Q: What does r2SCAN's bands fitted to HSE06's (with spin-orbit coupling) give for silver indium ditelluride (I-42d, #122) (temperature: 900, bands: hse06, carriers: holes, doping: 19)?
A: The band gap used in the calculation (HSE06 with spin-orbit coupling) is 0.79 eV.

Task: estimate the hybrid DFT (HSE06) result for BiInSe (Pnma, #62).
Answer: calculated lowest direct bandgap 1.14 eV

Q: What does rev-vdW-DF2 give for KMoOCl2F3 (P-1, #2)?
A: The magnetic moment per atom is 0.00 μ_B/atom.

Q: What does Boltzmann equation in PET-MAD, on a structure that the potential relaxed and DFT didn't give for lanthanum(III) oxide (P-3m1, #164) (temperature: 300)?
A: The off-diagonal fraction κ_OD/κ_L at room temperature (phonon Boltzmann transport, MLFF) is 8.90 %, the τ_4ph⁻¹/τ_tot⁻¹ for heat-carrying phonons at room temperature (machine-learned potential, Boltzmann equation) is 14.9 %, the phonon mean free path at 50% cumulative lattice thermal conductivity at room temperature (BTE, machine-learning potential) is 6.3 nm, the a-axis lattice thermal conductivity at room temperature (BTE, machine-learned potential) is 3.47 W/m-K, the κ_L along b at room temperature (BTE, MLIP) is 3.47 W/m-K and the κ_ph ∥ c (300 K, BTE, ML potential) is 2.95 W/m-K.

Task: estimate the DFT (r2SCAN) result for the (112) surface plane of mercuric sulfide (C2/c, #15).
Answer: surface energy 0.19 J m-2

Task: estimate the r2SCAN+rVV10 with independent particles and HSE06's gap, at long wavelengths result for TcBr3 (Pmmn).
Answer: long-wavelength birefringence in the independent-particle approximation 0.684 and zero-frequency IPA refractive index n(0) 2.54

Q: What does G0W0 with the Wannier-Mott model (from r2SCAN) give for Ga2AlP3 (P3m1, #156) (remark: estimated for the indirect exciton, with the direct one at 2.99 eV, and with the binding by the Wannier-Mott model)?
A: The calculated optical bandgap at the G0W0/BSE level is 2.47 eV.

Q: What does DFT (r2SCAN) give for TiSi2O6 (C2, #5)?
A: The ρ is 2.58 g cm⁻³, the energy relative to competing phases is 53 meV atom⁻¹ and the cohesive energy per atom is 6.52 eV per atom.

Task: estimate the hybrid DFT (HSE06) result for Rb2LiAlF6 (Fm-3m, #225).
Answer: calculated band gap 9.95 eV

Task: estimate the DFT (r2SCAN) result for Sc4MgB4ON2 (R3m, #160).
Answer: electrical resistivity of a square nanowire 8 nm wide at room temperature (r2SCAN, with any SOC correction) 54.1 micro-ohm cm, τ_Drude (300 K, r2SCAN, SOC-corrected where applicable) 13.7 fs, r2SCAN Ziman electron-phonon resistivity at 77 K, SOC-corrected where applicable 2.17 micro-ohm cm, r2SCAN plasma energy including any spin-orbit correction 2.49 eV, temperature coefficient of the phonon-limited resistivity at room temperature (r2SCAN, with any spin-orbit correction) 0.508 % per K and ratio of the resistivity along the least conductive direction to that along the most conductive 112.99

Q: What does Boltzmann equation in the hybrid HSE06 give for chromium difluoride (P4_2/mnm, #136) (temperature: 300)?
A: The mean relative phonon linewidth at room temperature (HSE06) is 2.5 % and the relative weight of the Wigner coherence term in κ_lat at room temperature (BTE with the HSE06 hybrid functional) is 2.49 %.

Task: estimate the BSE on r2SCAN result for MgAl3NOF12 (Cm, #8).
Answer: linear dichroism in N K-edge XAS 26.27 Mb and BSE depth of the lowest-energy N K-edge XAS peak below the CBM 9.4 eV

Q: What does r2SCAN+U give for Rb4Cu6O5 (P63/m)?
A: The ρ is 4.50 g cm⁻³ and the energy relative to competing phases is 36 meV atom⁻¹.

Q: What does r2SCAN+rVV10 give for the (001) surface plane of SbSe2 (C2/m, #12)?
A: The surface energy is 0.21 J m-2.

Q: What does r2SCAN+rVV10 give for Cu6Mn13Al5Te24 (C222, #21)?
A: The magnetic moment per atom is 0.08 μ_B/atom.

Q: What does hybrid DFT (HSE06) give for (As2F2)(AsCl3)6 (P-1, #2)?
A: The calculated band gap is 2.82 eV.

Task: estimate the r2SCANh result for Zn3Si2P6H4 (I-42d, #122).
Answer: total (electronic + ionic) dielectric constant 8.6

Task: estimate the PBEsol+DMFT at 600 K with no U on the anions result for FeAuO2 (R-3m, #166) (double counting: following, bands: pbesol, kelvin: 600, wavelength: 633).
Answer: DMFT-calculated reflectivity R at λ = 633 nm 32 %, DMFT absorption coefficient at 633 nm 3.7 per μm, threshold energy hν for an absorption coefficient of 5 per μm (insulator, DMFT) 2.0 eV and DMFT solar absorptance of an insulating film 200 nm thick 42 %

Task: estimate the r2SCANh result for zinc titanium nitride (Cm, #8).
Answer: calculated lowest direct bandgap 2.36 eV and ρ 5.55 g cm⁻³

Q: What does DFT (r2SCAN) give for YHf3N5 (Cmcm, #63)?
A: The ΔH_f is -1.97 eV per atom.

Q: What does DFT (r2SCAN) give for the (01-12) surface plane of Cs2NaAs3O9 (R3, #146)?
A: The surface energy is 0.22 J m-2.

Q: What does r2SCAN+rVV10 give for NaBi3Se5 (C2/m, #12)?
A: The ΔH_f is -0.61 eV per atom.

Q: What does hybrid DFT (HSE06) give for CaSb2O4 (C2/m, #12)?
A: The calculated lowest direct bandgap is 4.11 eV.

Task: estimate the r2SCAN+U result for Cr12O17S (P2/c, #13).
Answer: average volume per atom 10.1 A^3/atom

Task: estimate the DFT (r2SCAN) result for the (103) surface plane of CuBe2AlSe4 (I-4, #82).
Answer: surface energy 0.61 J m-2

In experiments on In0.5Al0.5N (alloy, wurtzite, P63mc), the optical gap is 2.56 eV (film, sputtered on sapphire, degenerate n-type 10^20-10^21 cm-3, Burstein-Moss shifted).
Q: What does G0W0 with spin-orbit coupling give for ordered In0.5Al0.5N (Pna2_1, #33)?
A: The calculated band gap is 3.07 eV.

Q: What does DFT (r2SCAN) give for the (-111) surface plane of K3As4OBr2Cl4F7 (P1, #1)?
A: The surface energy is 0.12 J m-2.

Q: What does phonons alone in r2SCAN, at 300 K give for PdCu3Al8 (Pm-3m, #221) (spin-orbit: if heavy)?
A: The intrinsic (phonon-limited) resistivity ρ_e-ph at room temperature (r²SCAN plus SOC correction, if any) is 6.37 micro-ohm cm and the electronic mean free path ℓ at room temperature from r²SCAN, with any spin–orbit coupling correction included is 17.6 nm.

When WO3 (P21/c) is measured, the band gap is 2.8 eV (approximate).
Q: What does hybrid DFT (HSE06) give for WO3 (P31m)?
A: The calculated band gap is 3.68 eV.

Task: estimate the r2SCAN+rVV10 result for Tl4WO5 (P1, #1) (no spin).
Answer: modulus of rigidity 7.8 GPa and modulus of elasticity in tension 20.5 GPa

Task: estimate the r2SCAN+U result for Cu3Ta7O19 (P-1, #2).
Answer: ΔH_f -2.77 eV per atom

Task: estimate the DFT (r2SCAN) result for gadolinium metaborate (P-1, #2).
Answer: min(E_non-FM) − E_FM -1 meV per magnetic atom